Computed values

Task: estimate the PBEsol result for Co2NiCu3Sn2 in Pm (-0.5% uniaxial strain along [001]).
Answer: net magnetization 0.23 μ_B/atom

Task: estimate the r2SCAN+D3(BJ) result for Ti2H3Br3 in Amm2.
Answer: net magnetization 0.07 μ_B/atom

Task: estimate the TM result for Co₂Ni₂GeSi in P4mm, #99.
Answer: net magnetization 0.24 μ_B/atom

Q: What does MVS give for Mn2CuCd in F-43m?
A: The net magnetization is 0.02 μ_B/atom.

Task: estimate the PBEsol result for V₂Cu₃Ni₃ in Pmmm, #47 (+1.2% uniaxial strain parallel to [010]).
Answer: net magnetization 0.63 μ_B/atom

Task: estimate the PBEsol result for AgFeSnSe₄ in Imma, #74 (ε_biax = +2% in the (001) plane, all other strains zero).
Answer: net magnetization 0.14 μ_B/atom

Q: What does r2SCAN+D3(BJ) give for MnS2 in Fmm2?
A: The net magnetization is 0.70 μ_B/atom.

Task: estimate the TM result for NbWCo₁₀ in P312, #149 (P = 1.5 GPa).
Answer: net magnetization 0.97 μ_B/atom

Task: estimate the r2SCAN result for MnIr₄CuCd₂ in P4/mmm, #123 (remark: doubtful).
Answer: net magnetization 0.15 μ_B/atom

Task: estimate the r2SCAN+D3(BJ) result for VSeS in Pm, #6 (ferromagnetic).
Answer: net magnetization 0.31 μ_B/atom

Q: What does PBEsol give for Ti₄NbCo₅ in P4/mmm, #123 (P = 4 GPa) (remark: doubtful)?
A: The net magnetization is 0.17 μ_B/atom.

Task: estimate the r2SCAN result for SrIr₂O₆ in P3̄1m, #162.
Answer: net magnetization 0.23 μ_B/atom